First-principles data

SevenNet-0 (machine-learned potential) predicts that Zr2N [Pnnm] has a volume of 16.2 Å3/atom.
HSE predicts that Ag₃Al [Pmm2] (with the lattice vectors of Ag₃In) has a calculated Eg of 0.00 eV.